Calculated properties

crystal  space group  functional  result
Mg3 O1 Se5 Zn3  R32, rhombohedral  r2SCAN  energy of formation -1.1 eV/atom
MoIr2Co intermetallic  I4/mmm, tetragonal  vdW-DF-cx  net moment 0.3 μB/atom